{"compound": "SnPt3S8", "space_group": "P2/m", "system": "freestanding sheet, 1 layer", "method": "HLE17", "E_vac − E_VBM [eV]": 7.83}
{"compound": "TiGeO4", "system": "(100) film, about 9 Å thick (on the ordered crystal's own axes), with Hf for the outermost Ti", "method": "HSE12s+SOC", "E_vac − E_VBM [eV]": 7.66}
{"compound": "VPtSe4", "system": "freestanding sheet", "method": "MS2", "remark": "doubtful", "E_vac − E_VBM [eV]": 5.42}
{"compound": "(101)-oriented LaAuO surface", "space_group": "P4/nmm", "system": "10.6 Å film", "method": "HSE12s", "E_vac − E_VBM [eV]": 4.08}
{"compound": "(100)-oriented ScHfTaO6 surface", "space_group": "P42nm", "system": "9.6 Å film", "method": "r²SCAN+D3(BJ)-ATM", "E_vac − E_VBM [eV]": 8.10}
{"compound": "(110)-oriented Pb3SnSe4 surface", "space_group": "P4/mmm", "system": "9.1 Å film", "method": "LDA", "E_vac − E_VBM [eV]": 4.41}
{"compound": "La2NiRuO6", "space_group": "P21/c", "system": "(010) surface, 8.5 Å film", "method": "r²SCAN+rVV10", "E_vac − E_VBM [eV]": 4.52}
{"compound": "(100)-oriented beta-SrHfS3 surface", "system": "14.1 Å film", "method": "rVV10", "E_vac − E_VBM [eV]": 6.19}
{"compound": "GeC", "space_group": "P2/m", "system": "freestanding sheet, 3 layers", "method": "HISS", "E_vac − E_VBM [eV]": 5.00}
{"compound": "Ca3InN3", "space_group": "P63/m", "system": "(0001) surface, 12.5 Å film", "method": "r2SCAN", "E_vac − E_VBM [eV]": 4.07}
{"compound": "(010)-oriented Cs2PdS2 surface", "space_group": "Immm", "system": "18.4 Å film", "method": "optB86b-vdW", "E_vac − E_VBM [eV]": 3.77}
{"compound": "Sc2S2BrI", "space_group": "Pmm2", "system": "freestanding sheet, 1 layer", "method": "HSE06+D3", "remark": "doubtful", "E_vac − E_VBM [eV]": 6.85}
{"compound": "InGa2P3", "space_group": "C2", "system": "(100) surface, 17.7 Å film", "method": "HISS+SOC", "E_vac − E_VBM [eV]": 5.90}
{"compound": "(100)-oriented SrTe3 surface", "space_group": "P-421m", "system": "3.9 Å film", "method": "LDA", "E_vac − E_VBM [eV]": 4.65}
{"compound": "(100)-oriented BaBiS2F surface", "space_group": "P4/nmm", "system": "10.3 Å film", "method": "HISS", "E_vac − E_VBM [eV]": 4.93}
{"compound": "BiTaO4", "space_group": "Cm", "system": "(010) surface, 7.9 Å film", "method": "PBEsol", "E_vac − E_VBM [eV]": 6.61}
{"compound": "InSbSTe2", "space_group": "Pm", "system": "freestanding sheet, 2 layers", "method": "HSE06+D3", "remark": "doubtful", "E_vac − E_VBM [eV]": 5.70}
{"compound": "(001)-oriented Pb5SSe2Te2 surface", "space_group": "Immm", "system": "11.0 Å film", "method": "vdW-DF2", "E_vac − E_VBM [eV]": 4.66}
{"compound": "PbSn4S5", "space_group": "I4", "system": "(100) surface, 18.3 Å film", "method": "r2SCAN", "E_vac − E_VBM [eV]": 4.56}
{"compound": "(11-20)-oriented LaScO3 surface", "space_group": "P-6m2", "system": "11.9 Å film", "method": "HSE06", "E_vac − E_VBM [eV]": 5.78}
{"compound": "GeI2", "space_group": "P63mc", "system": "sheet, 2 layers", "method": "MS0", "E_vac − E_VBM [eV]": 5.95}
{"compound": "(001)-oriented Pb2PdCl6 surface", "space_group": "P21/c", "system": "4.0 Å film", "method": "PBEsol", "E_vac − E_VBM [eV]": 6.69}
{"compound": "(010)-oriented orthorhombic-I ZrO2 surface", "space_group": "Pbca", "system": "10.0 Å film", "method": "HSE06", "E_vac − E_VBM [eV]": 8.13}
{"compound": "(100)-oriented In2Al3P2As3 surface", "space_group": "Imm2", "system": "6.1 Å film", "method": "PBEsol", "E_vac − E_VBM [eV]": 5.09}
{"compound": "(100)-oriented AlHfNbO6 surface", "space_group": "P42nm", "system": "4.7 Å film", "method": "r2SCAN", "E_vac − E_VBM [eV]": 7.86}
{"compound": "(110)-oriented CuAsO4 surface", "space_group": "I41md", "system": "9.0 Å film", "method": "PBEsol", "E_vac − E_VBM [eV]": 7.58}
{"compound": "(100)-oriented Fr2AsOF5 surface", "space_group": "I4mm", "system": "6.4 Å film", "method": "LDA", "E_vac − E_VBM [eV]": 5.98}
{"compound": "CuP2BiSe6", "space_group": "R-3", "system": "sheet, 2 layers", "method": "r²SCAN+rVV10", "E_vac − E_VBM [eV]": 5.66}
{"compound": "(110)-oriented Pb5Se4Te surface", "space_group": "I4/mmm", "system": "12.4 Å film", "method": "BEEF-vdW", "E_vac − E_VBM [eV]": 4.59}
{"compound": "(110)-oriented Pb2HgF6 surface", "space_group": "Immm", "system": "10.0 Å film", "method": "HISS+SOC", "E_vac − E_VBM [eV]": 8.23}
{"compound": "(100)-oriented Cd2Hg2ZnS5 surface", "space_group": "I-4m2", "system": "4.0 Å film", "method": "HSE06", "E_vac − E_VBM [eV]": 6.27}
{"compound": "(110)-oriented PbSn2SSe2 surface", "space_group": "I4/mmm", "system": "8.9 Å film", "method": "r2SCAN", "E_vac − E_VBM [eV]": 4.08}